First-principles data

Q: What does r2SCAN+rVV10 give for pyroxene-type GaBiO3?
A: The density ρ is 7.93 g/cc, the signed distance to the hull of all other phases (positive above) is 16 meV/atom and the cohesive energy (E_coh) is 4.57 eV per atom.

Task: estimate the DFT-HSE06 result for rhombohedral InScSe2 (No. 166).
Answer: calculated E_g (direct) 1.46 eV and calculated E_g (with SOC) 0.46 eV

Q: What does RPBE give for the (017) orthorhombic Ni4Y3P4 surface (No. 71) (remark: on (017), N next to Y, H to Ni and Y)?
A: The activation barrier E_a for dissociating gaseous NH3 on the surface, calculated with the RPBE functional is 0.15 eV, the activation barrier E_a for NH3(ads) dissociation calculated with the RPBE functional is 0.95 eV and the RPBE transition-state energy for NH3 dissociation is 0.151 eV.

Q: What does r2SCAN, against HSE06's band edges give for the Ni interstitial in Zn2SiO4 phase IV?
A: The defect donor level below the conduction band edge is 0.90 eV and the deepest defect level measured from the nearest band edge is 2.29 eV.

Task: estimate the DFT-r2SCAN result for monoclinic V5Se4 (No. 12).
Answer: site magnetic moment (max.) 2.17 Bohr magnetons, μ_0M_s 0.00 T and spin polarization ratio at the Fermi energy (absolute value) 0.00 %

Q: What does r2SCAN+rVV10 give for B3 BeTe?
A: The atomic volume is 23 Å3/atom.

Task: estimate the band alignment in G0W0 (on r2SCAN's bands) result for the (110) monoclinic Na2AsSe2S surface (No. 12) (remark: the crystal distorts in a learned potential).
Answer: G0W0 ionization potential 6.30 eV and depth of the G0W0 conduction band minimum below the vacuum level at the most stable surface 3.60 eV

Q: What does DFT-r2SCAN give for Sc3N2 (R-3m)?
A: The elastic shear modulus is 59 GPa and the elastic modulus is 152 GPa.

Task: estimate the DFT-r2SCAN result for ScPd6Ga (Cmmm).
Answer: calculated E_gap 0.0 eV

Task: estimate the DFT-r2SCAN result for tetragonal Al6MoTi (No. 123).
Answer: ΔE_f -0.4 eV per atom

Task: estimate the band alignment in G0W0 (on r2SCAN's bands) result for the (100) tetragonal CdHgSe2 surface (No. 115) (remark: a learned potential puts a cut that couldn't be used 0.10 J/m² lower).
Answer: G0W0 ionization potential of the most stable surface 6.30 eV and G0W0 electron affinity 5.74 eV

Task: estimate the r2SCAN, with the LDA for the positron result for Fe4Co (I4/mmm).
Answer: perfect-crystal positron annihilation lifetime 99.4 ps

Q: What does DFT-r2SCAN give for tetragonal IrCo8 (No. 139)?
A: The site magnetic moment (max.) is 2.01 Bohr magnetons, the μ_0M_s is 1.83 T, the spin polarization ratio at the Fermi energy (absolute value) is 58 % and the magnetic energy difference ΔE = E_other − E_FM (lowest-energy other order) is 215 meV per magnetic atom.

Task: estimate the B3LYP result for Ba8Sr7Bi8In8TiO48 (P1).
Answer: net magnetic moment μ 0.0 μB per atom

Q: What does DFT-r2SCAN give for MnGa (P21)?
A: The bulk modulus is 77 GPa.

Task: estimate the r2SCANh result for orthorhombic VCu2CsSe4 (No. 40).
Answer: calculated E_gap 1.7 eV